Q: What does r²SCAN give for molybdenum phosphide (MoP) (#187) (WC-type structure, in tension along [10-10], other stresses relaxed)?
A: The bond distance r_Mo–P (bond with the largest elongation, ε_tensile = 0%) is 2.453 Å, the bond distance r_Mo–P (bond with the largest elongation, ε_tensile = 1%) is 2.461 Å, the bond distance r_Mo–P (bond with the largest elongation, ε_tensile = 2.5%) is 2.472 Å, the bond distance r_Mo–P (bond with the largest elongation, ε_tensile = 5%) is 2.493 Å, the bond distance r_Mo–P (bond with the largest elongation, ε_tensile = 7.5%) is 2.514 Å and the bond distance r_Mo–P (bond with the largest elongation, ε_tensile = 10%) is 2.537 Å.